Q: What does r2SCAN+rVV10 give for CuMn2InSe4 in No. 121?
A: The formation energy per atom is -0.7 eV/atom.